DFT results

According to r2SCAN+U, CuCrO₄ (#15) has a mean atomic volume of 14.5 Å³ per atom.